Calculated properties

crystal & symmetry & theory & volume [Å³/atom] \\
\hline
Cs2PbZnF6 & P-3m1 & PBE0 & 23 \\
Hf3B4O12 & I432, cubic & r²SCAN & 11 \\
CdTi3H & Pm-3m, cubic & r²SCAN & 14 \\
Th3P4-type titanium(IV) nitride & I-43d, cubic & r²SCAN & 9 \\
FeCrVO7 & Pm & GGA-PBE & 30 \\
lithium cobalt arsenate (LiCoAsO4) & Cmcm, orthorhombic & r2SCAN+U & 11 \\
FeNiNaF6 & R3, rhombohedral & r2SCAN+U & 13 \\
CuNi4Eu & P6_3/mmc, hexagonal & r²SCAN & 14 \\
Te4Se5 & C2, monoclinic & r2SCAN+rVV10 & 30 \\
Th2AsON & P3m1 & HSE06 & 20 \\
Lu2Na3Cl9 & P1, triclinic & r2SCAN+rVV10 & 25 \\
Sn2Ni2Tb & P2_1/m, monoclinic & GGA-PBE & 20 \\